Calculated properties

Calculations on the gas-phase ligand exchange SiH2Cl2 + SiH2Cl2 → SiHCl3 + SiH3Cl with r2SCAN-D4//ωB97X-D3(BJ) (remark: not checked against measurements) yield an enthalpy of reaction at 298 K of -0.5 kJ/mol. With PBE0-D3(BJ), we obtain for the gas-phase reaction Zr(CH3O)(MeCp)2(CH3) → Zr(MeCp)2(CH3) + CH3O (remark: not checked against measurements) a reaction enthalpy at 298 K of 403.1 kJ/mol and a molar reaction entropy at 298 K, 1 bar of 185 J/(mol K). Calculations on the gas-phase conversion of Ti(CH3)Cl3 to Ti(SiH3)(CH3)Cl2 via silylation by SiH4 with release of HCl with PBE0-D3(BJ)//ωB97X-D3(BJ) (remark: not checked against measurements) yield an enthalpy of reaction at 298 K of 177.1 kJ/mol. Calculations on the gas-phase addition reaction of MoO2I2 with H2O giving MoO(OH)2I2 with r2SCAN-D4//ωB97X-D3(BJ) (remark: not checked against measurements) yield an enthalpy of reaction at 298 K of -8.6 kJ/mol. Calculations on the gas-phase reaction RuCp2 + Si(OH)3(Si(OH)3) → Ru(Si(OH)3)Cp + Si(OH)3(cyclo[CHCHCHCHCH]) (second reactant: a molecular model of an oxygen vacancy, which is an Si-Si bond; surface modeled: silica) with ωB97M-V//ωB97X-D3(BJ) (remark: not checked against measurements; the new group bends back onto the metal, which a surface may not allow) yield an enthalpy of reaction at 298 K of 273.5 kJ/mol, a ΔG of reaction at 100 °C and 1 bar of 258.7 kJ/mol, a ΔG of reaction at 200 °C and 1 bar of 254.8 kJ/mol, a ΔG of reaction at 300 °C and 1 bar of 250.9 kJ/mol and a ΔG of reaction at 400 °C and 1 bar of 247.0 kJ/mol. With PBE0-D3(BJ), we obtain for the gas-phase reaction Ta(NEtMe)5 → Ta(NHMe)(NEtMe)4 + C2H4 (remark: not checked against measurements) a reaction enthalpy at 298 K of 81.5 kJ/mol and a ΔS of reaction at T = 298 K and p = 1 bar of 185 J/(mol K). With PW6B95-D3(BJ)//ωB97X-D3(BJ), we obtain for the gas-phase reaction Hf(CH3)2Cp2 + cyclo[OSiH2OSiH2OSiH2OSiH2] → Hf(OSiH2OSiH2OSiH2OSiH2CH3)(CH3)Cp2 (second reactant: a molecular model of a siloxane ring of four Si; surface modeled: silica) (remark: not checked against measurements) an enthalpy of reaction at 298 K of -102.8 kJ/mol. Calculations on the gas-phase reaction TiCp(NMe2)3 + H2O → TiCp(NMe2)2(OH) + HNMe2 with ωB97M(2)//PBE0-D3(BJ) (remark: not checked against measurements) yield a reaction enthalpy at 298 K of -47.5 kJ/mol. Calculations on the gas-phase reaction CoCp2 + NH3 → CoCp(NH2) + CpH with ωB97M(2)//PBE0-D3(BJ) (remark: not checked against measurements; far from the other functionals; a ground state's spin is unsure) yield a reaction enthalpy at 298 K of 252.1 kJ/mol. With CCSD(T)//ωB97X-D3(BJ), we obtain for the gas-phase abstraction pathway from PtCl2(CO)2 + H to PtCl(CO)2 + HCl (remark: the same calculation in ωB97M-V missed its lab check on transition metals' reaction enthalpies; strong spin-orbit coupling is left out) an enthalpy of reaction at 298 K of -103.8 kJ/mol. Calculations on the gas-phase reaction VCp2 + NH3 → VCp(NH2) + CpH with ωB97M(2)//PBE0-D3(BJ) (remark: not checked against measurements) yield a reaction enthalpy at 298 K of 201.3 kJ/mol. Calculations on the gas-phase addition reaction of MoO2Cl2 with SiH2Cl2 giving MoO(SiH2ClO)Cl3 with ωB97M-V//ωB97X-D3(BJ) (remark: not checked against measurements) yield an enthalpy of reaction at 298 K of -14.1 kJ/mol, a ΔG of reaction at 100 °C and 1 bar of 49.2 kJ/mol, a ΔG of reaction at 200 °C and 1 bar of 67.2 kJ/mol, a ΔG of reaction at 300 °C and 1 bar of 85.2 kJ/mol and a ΔG of reaction at 400 °C and 1 bar of 103.1 kJ/mol. Calculations on the gas-phase reaction Si(CH3)3(NHSi(CH3)3) + HOSiH2OSiH2OH → Si(CH3)3(OSiH2OSiH2OH) + Si(CH3)3(NH2) (second reactant: a molecular model of a pair of neighbouring silanols; surface modeled: silica) with r2SCAN-D4//ωB97X-D3(BJ) (remark: not checked against measurements) yield an enthalpy of reaction at 298 K of -59.0 kJ/mol. With optB88-vdW//PBE0-D3(BJ), we obtain for the gas-phase reaction SiHBr3 → SiBr3 + H (remark: not checked against measurements) a reaction enthalpy at 298 K of 349.3 kJ/mol. With RPBE//PBE0-D3(BJ), we obtain for the gas-phase reaction CF3C(O)CCOH → OHCCCO + CF3 (remark: not checked against measurements) a reaction enthalpy at 298 K of 221.1 kJ/mol. With ωB97M-V//PBE0-D3(BJ), we obtain for the gas-phase reaction InCl3 + H2O → InCl2(OH) + HCl (remark: not checked against measurements) a reaction enthalpy at 298 K of 78.8 kJ/mol, a ΔGr at 298 K and 1 bar of 76 kJ/mol, a ΔGr at 500 K and 1 bar of 73 kJ/mol and a ΔGr at 700 K and 1 bar of 70 kJ/mol. Calculations on the gas-phase reaction SeH(NMe2) → SeH2 + MeN=CH2 with r2SCAN-D4//PBE0-D3(BJ) (remark: not checked against measurements) yield a reaction enthalpy at 298 K of 22.6 kJ/mol. Calculations on the exchange reaction Ni(CH2CHCH2)2(g) + AlCl3(g) → Ni(CH2CHCH2)Cl(g) + Al(CH2CHCH2)Cl2(g) with PW6B95-D3(BJ)//ωB97X-D3(BJ) (remark: not checked against measurements) yield an enthalpy of reaction at 298 K of 109.3 kJ/mol. With PW6B95-D3(BJ)//ωB97X-D3(BJ), we obtain for the gas-phase oxidative addition MoHCp(CO)2 + NH3 → MoH2(NH2)Cp(CO)2 (remark: the same calculation in ωB97M-V missed its lab check on transition metals' reaction enthalpies; a species has a lower, rearranged form) an enthalpy of reaction at 298 K of -6.0 kJ/mol. Calculations on the gas-phase reaction AlH2(nPr) → AlH + C3H8 with PBE0-D3(BJ) (remark: not checked against measurements) yield a reaction enthalpy at 298 K of 109.6 kJ/mol and a ΔS of reaction at T = 298 K and p = 1 bar of 119 J/(mol K). With PBE0-D3(BJ), we obtain for the gas-phase reaction Zn(iPr)2 + NH3 → Zn(iPr)(NH2) + C3H8 (remark: not checked against measurements) a reaction enthalpy at 298 K of -54.3 kJ/mol and a ΔS of reaction at T = 298 K and p = 1 bar of 27 J/(mol K). Calculations on the gas-phase reaction Ir(Me-amd)(CO)2 → Ir(Me-amd)(CO) + CO (Me-amd: N,N'-dimethylacetamidinate) with ωB97M(2)//PBE0-D3(BJ) (remark: not checked against measurements) yield a reaction enthalpy at 298 K of 280.7 kJ/mol. With r2SCAN-D4//PBE0-D3(BJ), we obtain for the gas-phase reaction CHCCHCHCCH → CHCCHCCCH + H a reaction enthalpy at 298 K of 391.7 kJ/mol. With r2SCAN-D4//ωB97X-D3(BJ), we obtain for the gas-phase reaction Ru(TMM)(CO)2 + CH4 → RuH(CH3)(TMM)(CO)2 (tmm: trimethylenemethane) (remark: the same calculation in ωB97M-V missed its lab check on transition metals' reaction enthalpies; a species has a lower, rearranged form) an enthalpy of reaction at 298 K of 182.3 kJ/mol.